Simulation summary

perovskite (SrTiO3)_8 cell with La occupying 1 and Na occupying 1 of the Sr positions, lowest-energy configuration found, zero stress, space group C2, pseudocubic axes a ≤ b ≤ c, single-domain response at 0 K and constant strain by PBEsol (remark: the same calculation in r2SCAN+rVV10 missed its lab check; functionals disagree on whether it's polar; the cell is polar, so this may be a frozen ferroelectric's response; omits the quantum motion that keeps real SrTiO3 non-polar) -> effective dielectric constant along the c axis over a ±1 MV/cm field range 255, ΔP_c at 1 MV/cm 22.46 μC/cm2, stored energy density U under an electric field of 1 MV/cm along c 7.37 J/cm³
anatase-phase TiO2 with 1 Y substituted for Ti and 1 Li inserted interstitially in a cell of 8 formula units, most stable configuration found, cell and ions fully relaxed, P1 symmetry, ideal anatase axes (a ≤ b), single-domain response at fixed strain, T = 0 K by PBEsol (remark: the same calculation in r2SCAN+rVV10 missed its lab check; functionals give different space groups; seems to include a switch that may be irreversible; the cell is polar, so this may be a frozen ferroelectric's response) -> large-signal permittivity along b over ±1 MV/cm 118, ΔP_b at 1 MV/cm (stiffer polarity) 6.59 μC/cm2, stored energy density U under an electric field of 1 MV/cm in the less polarizable sense along b 3.25 J/cm³, b-axis polarisation at 1 MV/cm relative to zero field (softer sense) 14.14 μC/cm2, energy stored per unit volume in a 1 MV/cm field along the softer of the ±b directions 3.46 J/cm³
perovskite SrHfO3 with 2 Al for Hf and 1 O vacancy in 8 formula units, lowest arrangement found, stress-free, space group Amm2, pseudocubic axes a ≤ b ≤ c, single domain at 0 K and fixed strain by r²SCAN+rVV10 with PBEsol's Born charges and ε∞ (remark: not checked against measurements) -> effective dielectric constant along the c axis over a ±1 MV/cm field range 27.6, ΔP_c at 1 MV/cm 2.36 μC/cm2, stored energy density U under an electric field of 1 MV/cm along c 1.18 J/cm³
perovskite cell of 8 SrTiO3 units with 4 of its strontium atoms replaced by calcium, one quasi-random cell, (001) film clamped to the lattice of SrMoO3, space group Pm, pseudocubic axes a ≤ b, single domain at 0 K and fixed strain by r²SCAN+rVV10 with PBEsol's Born charges and ε∞ (remark: this method missed its lab check; the perovskite cell's tilts and polarity may come from its cation order; for one orientation of the dopants; the cell is polar, so this may be a frozen ferroelectric's response; omits the quantum motion that keeps real SrTiO3 non-polar) -> effective dielectric constant perpendicular to the film plane over a ±1 MV/cm field range 55.7, out-of-plane induced polarization at 1 MV/cm 4.85 μC/cm2, stored energy density at an out-of-plane field of 1 MV/cm 2.41 J/cm³
anatase TiO2 supercell of 8 formula units with 1 Y and 1 Sb substituting for Ti, most stable configuration found, cell and ions fully relaxed, P1 symmetry, ideal anatase axes (a ≤ b), single-domain response at fixed strain, T = 0 K by r²SCAN+rVV10 with PBEsol's Born charges and ε∞ (remark: this method missed its lab check; functionals disagree on whether it's polar; seems to include a switch that may be irreversible; the cell is polar, so this may be a frozen ferroelectric's response) -> large-signal permittivity along b over ±1 MV/cm 84.4, ΔP_b at 1 MV/cm (stiffer polarity) 4.28 μC/cm2, stored energy density U under an electric field of 1 MV/cm in the less polarizable sense along b 2.00 J/cm³, b-axis polarisation at 1 MV/cm relative to zero field (softer sense) 10.49 μC/cm2, energy stored per unit volume in a 1 MV/cm field along the softer of the ±b directions 2.27 J/cm³
anatase TiO2 supercell of 16 formula units with 1 Ba and 2 Ta substituting for Ti, most stable configuration found, cell and ions fully relaxed, P1 symmetry, ideal anatase axes (a ≤ b), single-domain response at fixed strain, T = 0 K by r²SCAN+rVV10 with PBEsol's Born charges and ε∞ (remark: this method missed its lab check; the cell is polar, so this may be a frozen ferroelectric's response) -> large-signal permittivity along b over ±1 MV/cm 43.5, ΔP_b at 1 MV/cm (stiffer polarity) 3.67 μC/cm2, stored energy density U under an electric field of 1 MV/cm in the less polarizable sense along b 1.82 J/cm³, b-axis polarisation at 1 MV/cm relative to zero field (softer sense) 3.86 μC/cm2, energy stored per unit volume in a 1 MV/cm field along the softer of the ±b directions 1.93 J/cm³
perovskite compound LaAlO3, single-domain C2/c film, (110) orientation, biaxial strain of +2%, a ≤ b in pseudocubic notation, fixed cell at 0 K by PBEsol (remark: not checked against measurements) -> effective dielectric constant perpendicular to the film plane over a ±1 MV/cm field range 27.5, out-of-plane induced polarization at 1 MV/cm 2.35 μC/cm2, stored energy density at an out-of-plane field of 1 MV/cm 1.17 J/cm³
rutile TiO2, (100) film strained 25% of the way to the lattice of WO2, space group C2, the ideal rutile cell's axes, single domain at 0 K and fixed strain by PBEsol (remark: the same calculation in r2SCAN+rVV10 missed its lab check; its symmetry isn't settled; undoped rutile TiO2 comes out much too soft) -> effective dielectric constant perpendicular to the film plane over a ±1 MV/cm field range 224, out-of-plane induced polarization at 1 MV/cm 19.73 μC/cm2, stored energy density at an out-of-plane field of 1 MV/cm 9.16 J/cm³
Ruddlesden-Popper phase Ca2ZrO4, (001) film at -2% biaxial strain, space group Pbca, the ideal Ruddlesden-Popper cell's axes a ≤ b, single domain at 0 K and fixed strain by LDA (remark: not checked against measurements) -> effective dielectric constant perpendicular to the film plane over a ±1 MV/cm field range 16.4, out-of-plane induced polarization at 1 MV/cm 1.37 μC/cm2, stored energy density at an out-of-plane field of 1 MV/cm 0.68 J/cm³
anatase TiO2 supercell of 8 formula units with 1 Dy and 1 Ta substituting for Ti, most stable configuration found, cell and ions fully relaxed, P1 symmetry, ideal anatase axes (a ≤ b), single-domain response at fixed strain, T = 0 K by PBEsol (remark: the same calculation in r2SCAN+rVV10 missed its lab check; functionals disagree on whether it's polar; seems to include a switch that may be irreversible; the cell is polar, so this may be a frozen ferroelectric's response) -> large-signal permittivity along b over ±1 MV/cm 104, ΔP_b at 1 MV/cm (stiffer polarity) 4.84 μC/cm2, stored energy density U under an electric field of 1 MV/cm in the less polarizable sense along b 2.37 J/cm³, b-axis polarisation at 1 MV/cm relative to zero field (softer sense) 13.37 μC/cm2, energy stored per unit volume in a 1 MV/cm field along the softer of the ±b directions 2.47 J/cm³
anatase TiO2 supercell of 8 formula units with 1 Ga and 1 Ta substituting for Ti, lowest-energy configuration found, relaxed to zero stress, space group P-42m, parent anatase axes with a ≤ b, single domain at 0 K and constant strain by PBEsol (remark: the same calculation in r2SCAN+rVV10 missed its lab check) -> large-signal permittivity along b over ±1 MV/cm 50.6, electric-field-induced polarisation in the b direction under 1 MV/cm 4.40 μC/cm2, dielectric energy density at an applied field of 1 MV/cm in the b direction 2.19 J/cm³
Ruddlesden-Popper phase Ca4Sn3O10, stress-free, space group P21/c, the ideal Ruddlesden-Popper cell's axes a ≤ b, single domain at 0 K and fixed strain by LDA (remark: not checked against measurements; the Ruddlesden-Popper cell can't hold tilts that may lower it) -> effective dielectric constant along the c axis over a ±1 MV/cm field range 15.7, ΔP_c at 1 MV/cm 1.30 μC/cm2, stored energy density U under an electric field of 1 MV/cm along c 0.65 J/cm³